* beta-Si$_{3}$N$_{4}$, complex of a Ge-for-Si substitution and a Ti-for-Si substitution (Ge$_{\mathrm{Si}}$–Ti$_{\mathrm{Si}}$), defect charge of 0: DFT (r2SCAN) Bader charge of N (one atom 0.9 Å from the defect's centre) -1.83 e, Bader charge of N (one atom 2.2 Å from the defect's centre) -2.09 e, Bader charge of N (one atom 2.3 Å from the defect's centre) -2.10 e, Bader charge of Si (mean over 2 atoms 2.6 Å from the defect's centre) 3.12 e, Bader charge of N (one atom 2.7 Å from the defect's centre) -2.07 e, Bader charge of N (one atom 2.9 Å from the defect's centre) -2.12 e
* pristine p(2×2)-reconstructed Ge(100) with buckled dimers, N atom (in H3N2; bonded to 2 H and N, and to Ge of the surface) of the adsorbed product of the step N2H4 → NHNH2* + H* (N2H4 dissociates at a bond to H), areal coverage of 0.78 per square nanometer: r²SCAN on r²SCAN+rVV10 geometries (remark: the product may have lower forms) Bader charge of N (ground state) -0.86 e, Bader charge of N (with the core hole, counting its charge) -0.98 e, adsorbate's gain of Bader electrons with the core hole (which overstates the charge transfer) 0.39
* hexagonal GaN, complex of an In-for-Ga substitution and a native Ga interstitial (In$_{\mathrm{Ga}}$–Ga$_{\mathrm{i}}$), defect charge of +1: DFT (r2SCAN) Bader charge of N (one atom 0.2 Å from the defect's centre) -1.64 e, Bader charge of Ga (one atom 1.9 Å from the defect's centre) 1.57 e, Bader charge of Ga (one atom 2.1 Å from the defect's centre, the lower in value of 2 sorts there) 0.81 e, Bader charge of Ga (mean over 2 atoms 2.1 Å from the defect's centre, the higher in value of 2 sorts there) 1.60 e, Bader charge of N (one atom 3.0 Å from the defect's centre) -1.64 e, Bader charge of N (mean over 2 atoms 3.2 Å from the defect's centre) -1.62 e
* adsorbate-free Co (0001) facet, N atom (bonded to C and N, and to Co of the surface) of intact adsorbed 1,2,4-triazole, areal coverage of 1.19 per square nanometer: r²SCAN on r²SCAN+rVV10 geometries Bader charge of N (ground state) -0.78 e, Bader charge of N (with the core hole, counting its charge) -0.84 e, adsorbate's gain of Bader electrons with the core hole (which overstates the charge transfer) 0.74
* (100)-oriented Si$_{0.5}$Ge$_{0.5}$ in the 2×1 dimer reconstruction with one chemisorbed Cl at every dimer atom, N atom (bonded to 2 C and Hf, and to Si of the surface) of intact adsorbed Hf(NMe2)4, areal coverage of 0.82 per square nanometer: r²SCAN on r²SCAN+rVV10 geometries (remark: one random arrangement of the alloy; at best metastable, as a reacted form is lower) Bader charge of N (ground state) -1.49 e, Bader charge of N (with the core hole, counting its charge) -1.32 e, adsorbate's gain of Bader electrons with the core hole (which overstates the charge transfer) 0.22
* bare anatase TiO2(101), N atom (bonded to 2 H and N; donating 2 H bonds to O) of intact adsorbed N2H4, coverage 0.86 per nm²: r²SCAN on r²SCAN+rVV10 geometries Bader charge of N (ground state) -0.79 e, Bader charge of N (with the core hole, counting its charge) -0.85 e, adsorbate's gain of Bader electrons with the core hole (which overstates the charge transfer) 0.20
* OH-terminated α-cristobalite SiO$_{2}$(101) bearing 4.9 single Si–OH groups per square nanometer, N atom (in NH; bonded to H, and to O of the surface; accepting an H bond from O) of reacted atomic N (turned into NH (with H from the slab, on O)), areal coverage of 0.61 per square nanometer: r²SCAN on r²SCAN+rVV10 geometries (remark: other products may be lower) Bader charge of N (ground state) -0.24 e, local spin moment of N (ground state) 0.56 μB
* non-crystalline HfO$_{2}$ carrying 6.7 OH per nm² of surface, N atom (in C8H24N4Ta; bonded to 2 C and Ta, and to Hf of the surface) of the adsorbed product of the step O-H* + Ta(NMe2)5 → O-Ta(NMe2)4* + HNMe2, areal coverage of 0.84 per square nanometer: r²SCAN on r²SCAN+rVV10 geometries (remark: one small patch, and a learned potential made the glass; the product may have lower forms) Bader charge of N (ground state) -1.27 e, Bader charge of N (with the core hole, counting its charge) -1.21 e, adsorbate's gain of Bader electrons with the core hole (which overstates the charge transfer) 0.18
* AlN(10-10), with one NH2 on each top Al and one H on each top N, surface N atom (bonded to 2 H and Al, and to In of the adsorbate; accepting an H bond from N, donating 2 H bonds to N; 0.1 Å above the adsorbate-free surface's top heavy atom) beside intact adsorbed InMe3, coverage 1.08 per nm²: r²SCAN on r²SCAN+rVV10 geometries Bader charge of N (ground state) -1.58 e, Bader charge of N (with the core hole, counting its charge) -1.41 e
* non-crystalline InGaZnO$_{4}$ carrying 6.9 OH per nm² of surface, N atom (in C6H18N3Ta; bonded to 2 C and Ta; N-C 1.45 Å, N-Ta 1.99 Å; one of 2 alike) of the adsorbed product of the step O-H* + O-Ta(NMe2)4* → (O)2Ta(NMe2)3* + HNMe2 (earlier: Ta(NMe2)5 binds at O-H and loses NMe2 as HNMe2), areal coverage of 0.86 per square nanometer: r²SCAN on r²SCAN+rVV10 geometries (remark: one small patch, and a learned potential made the glass; the surface is metastable, as it has a lower form; the product may have lower forms) Bader charge of N (ground state) -1.28 e, Bader charge of N (with the core hole, counting its charge) -1.20 e, adsorbate's gain of Bader electrons with the core hole (which overstates the charge transfer) 0.20, range of the initial-state N 1s shifts over the like atoms (highest less lowest) 0.05 eV
* h-BN (P6$_{3}$/mmc), complex of an Al-for-B substitution and a N vacancy (Al$_{\mathrm{B}}$–V$_{\mathrm{N}}$), at the measured lattice, charge +1, atom: N with 2 B at 1.40 to 1.43 Å and 1 Al at 1.77 Å, 1.8 Å from the defect: DFT (r2SCAN) (remark: the vacancy's electrons may be shared out unevenly) Bader charge of N (ground state) -2.24 e, change in the Bader charge of N (from the perfect crystal) -0.02 e
* clean TiN(100), N atom (in H3N2; bonded to H and N, and to Ti of the surface) of the adsorbed product of the step N2H4 → NHNH2* + H* (N2H4 dissociates at a bond to H), areal coverage of 0.86 per square nanometer: r²SCAN on r²SCAN+rVV10 geometries (remark: the program warned about the relaxation's electronic state; the product may have lower forms) Bader charge of N (ground state) -0.85 e, Bader charge of N (with the core hole, counting its charge) -0.88 e, adsorbate's gain of Bader electrons with the core hole (which overstates the charge transfer) 0.50
* hexagonal TiB$_{2}$ (P6/mmm), one N atom captured by the B monovacancy, nearest neighbors of N: 3 B: DFT (r2SCAN) Bader charge of N -1.98 e, Bader volume of N 10.7 Å³
* adsorbate-free Pt (111) facet, N atom (bonded to 2 C and Hf; one of 2 alike) of intact adsorbed Hf(NMe2)4, areal coverage of 0.94 per square nanometer: r²SCAN on r²SCAN+rVV10 geometries Bader charge of N (ground state) -1.27 e, Bader charge of N (with the core hole, counting its charge) -1.18 e, adsorbate's gain of Bader electrons with the core hole (which overstates the charge transfer) 0.59
* bare Cu(111), N atom (bonded to C and Mo) of intact adsorbed Mo(NtBu)2(NMe2)2, coverage 0.67 per nm²: r²SCAN on r²SCAN+rVV10 geometries (remark: a charge-transfer final state, so the main line may lie higher) Bader charge of N (with the core hole, counting its charge) -1.11 e, adsorbate's gain of Bader electrons with the core hole (which overstates the charge transfer) 0.89
* ZrHfO$_{4}$ (Pc), complex of a N-for-O substitution and a Ti-for-Hf substitution (N$_{\mathrm{O}}$–Ti$_{\mathrm{Hf}}$), polar orthorhombic phase, Hf and Zr in alternate (001) planes, charge +3, on the O site with 2 Hf at 2.04 to 2.13 Å and 1 Zr at 2.17 Å, atom: N with 2 O at 1.45 Å, 1 Ti at 1.98 Å and 1 Hf at 2.35 Å, part of the defect: DFT (r2SCAN) Bader charge of N (ground state) -0.20 e
* θ-TaN(0001), with a full layer of NH in the places of the next N, N atom (in C6H18HfN3; bonded to 2 C and Hf; accepting an H bond from N; one of 3 alike) of the adsorbed product of the step N-H* + Hf(NMe2)4 → N-Hf(NMe2)3* + HNMe2, areal coverage of 1.12 per square nanometer: r²SCAN on r²SCAN+rVV10 geometries (remark: an idealized termination; the program warned about the relaxation's electronic state; the product may have lower forms) Bader charge of N (ground state) -1.29 e, Bader charge of N (with the core hole, counting its charge) -1.19 e, adsorbate's gain of Bader electrons with the core hole (which overstates the charge transfer) 0.41, range of the initial-state N 1s shifts over the like atoms (highest less lowest) 0.14 eV
* W(001)/orthorhombic Hf$_{0.5}$Zr$_{0.5}$O$_{2}$/W(001) stack, added N atom (bonded to 1 W at 1.90 Å and 2 Zr at 2.11 Å; 1.8 Å into the orthorhombic Hf0.5Zr0.5O2 from the electrode's outer plane that the polarization points away from) at N on O's site (1.8 Å into the orthorhombic Hf0.5Zr0.5O2 from the electrode's outer plane that the polarization points away from) in a stack: DFT (r2SCAN) (remark: one small model of the interface) Bader charge of N (ground state) -1.54 e, gain of electrons on the atom with a core hole (in the bands within about 1 eV of the Fermi level) 0.00
* chlorinated (0001) surface of α-Al$_{2}$O$_{3}$ carrying 5.1 terminal (singly bonded) Cl and 5.1 bridging OH per nm², N atom (in C9H24HfN3; bonded to 2 C and Hf) of the adsorbed product of the step O-H* + Hf(NEtMe)4 → O-Hf(NEtMe)3* + HNEtMe, areal coverage of 0.73 per square nanometer: r²SCAN on r²SCAN+rVV10 geometries (remark: the product may have lower forms) Bader charge of N (ground state) -1.25 e, Bader charge of N (with the core hole, counting its charge) -1.18 e, adsorbate's gain of Bader electrons with the core hole (which overstates the charge transfer) 0.22
* W(110), with half a layer of O in threefold hollows (2×1), N atom (in H3N2; bonded to 2 H and N, and to W of the surface) of the adsorbed product of the step N2H4 → NHNH2* + H* (N2H4 dissociates at a bond to H), coverage 0.88 per nm²: r²SCAN on r²SCAN+rVV10 geometries (remark: the product may have lower forms) Bader charge of N (ground state) -0.87 e, Bader charge of N (with the core hole, counting its charge) -0.98 e, adsorbate's gain of Bader electrons with the core hole (which overstates the charge transfer) 0.51
* bare Ru(0001), N atom (bonded to 2 H and C, and to Ru of the surface) of intact adsorbed (3-aminopropyl)triethoxysilane, coverage 0.63 per nm²: r²SCAN on r²SCAN+rVV10 geometries Bader charge of N (ground state) -1.18 e, Bader charge of N (with the core hole, counting its charge) -1.30 e, adsorbate's gain of Bader electrons with the core hole (which overstates the charge transfer) 0.54
* non-crystalline Ta$_{2}$O$_{5}$ carrying 4.7 OH per nm² of surface, N atom (in C8H19N2Ta; bonded to C and Ta) of the adsorbed product of the step O-H* + O-Ta(NtBu)(NEt2)2* → (O)2Ta(NtBu)(NEt2)* + HNEt2 (earlier: Ta(NtBu)(NEt2)3 binds at O-H and loses NEt2 as HNEt2), areal coverage of 0.79 per square nanometer: r²SCAN on r²SCAN+rVV10 geometries (remark: one small patch, and a learned potential made the glass; the surface is metastable, as it has a lower form; the product may have lower forms) Bader charge of N (ground state) -1.25 e, Bader charge of N (with the core hole, counting its charge) -1.11 e, adsorbate's gain of Bader electrons with the core hole (which overstates the charge transfer) 0.26
* additional N atom in a-W$_{64}$B$_{20}$N$_{16}$, one supercell, lowest-energy site, W at 2.04, 2.08, 2.08, 2.26 and 2.32 Å: DFT (r2SCAN) (remark: a most stable site has a host atom moved to another place, and a lower one may have been missed; a learned potential made the glass) Bader charge of N -1.45 e, rough partial volume of N 0.8 Å³, largest displacement of a host atom (one of B) 4.00 Å
* pristine p(2×2)-reconstructed Si(100) with buckled dimers, N atom (in C4H10N; bonded to 2 C, and to Si of the surface) of reacted Ta(NtBu)(NEt2)3 (split into C12H29N3Ta (on Si) and C4H10N (on Si)), areal coverage of 0.42 per square nanometer: r²SCAN on r²SCAN+rVV10 geometries (remark: other products may be lower) Bader charge of N (ground state) -1.56 e, Bader charge of N (with the core hole, counting its charge) -1.35 e, adsorbate's gain of Bader electrons with the core hole (which overstates the charge transfer) 0.19
* amorphous HfO$_{2}$ film with TiN(001) top and bottom electrodes, N atom (bonded to 6 Ti at 2.06 to 2.13 Å; 3.5 Å from the defect's centre; 2.1 Å into the electrode from the electrode's outer plane) at interstitial H (3.2 Å into the electrode from the electrode's outer plane) in a stack: DFT (r2SCAN) (remark: one small model of the interface; the stack has a lower, rebuilt form) Bader charge of N (ground state) -1.84 e
* zircon-type ZrSiO$_{4}$, complex of a N-for-O substitution and a P-for-Si substitution (N$_{\mathrm{O}}$–P$_{\mathrm{Si}}$), charge -2, atom: N with 1 P at 1.57 Å and 2 Zr at 2.12 to 2.16 Å, part of the defect: DFT (r2SCAN) Bader charge of N (ground state) -1.86 e